First-principles data

formula & space group & case & method & ionization energy [eV] \\
\hline
Hg₄CdSTe₄(100) slab & Imm2 & 9.0 Å film & DFT-HSE06 & 5.57 \\